Task: estimate the PBEsol ΔSCF on r2SCAN+rVV10 geometries result for a C atom (bonded to 3 H and C) of intact adsorbed EtOH on hydroxylated monoclinic HfO2(001) surface (7.6 bridging OH/nm²) (adsorbate coverage of 0.95 per nm²) (remark: not checked against measurements).
Answer: core-level C 1s binding-energy shift (relative to C bonded to 3 H and C in gaseous EtOH) -0.24 eV

Task: estimate the r2SCAN ΔSCF on r2SCAN+rVV10 geometries result for a C atom (in a molecule with no bond to the surface; bonded to 2 H, C and P) of intact adsorbed BuPO3H2 on SiO2(101) (α-cristobalite, OSiMe3: 2.4 nm⁻², OH: 2.4 nm⁻²) (adsorbate coverage of 0.61 per nm²) (remark: not checked against measurements; one of several forms of this termination).
Answer: core-level C 1s binding-energy shift (relative to C bonded to 2 H, C and P in gaseous BuPO3H2) -0.89 eV, initial-state part of the C 1s shift (relative to C bonded to 2 H, C and P in gaseous BuPO3H2) -0.13 eV and final-state (screening) part of the C 1s shift (relative to C bonded to 2 H, C and P in gaseous BuPO3H2) -0.76 eV